When AlCuHg2S4 in I-4, No. 82 is calculated with DD-RSH-CAM with spin-orbit coupling, the calculated bandgap difference (lowest direct − fundamental, DD-RSH-CAM) is 0.00 eV.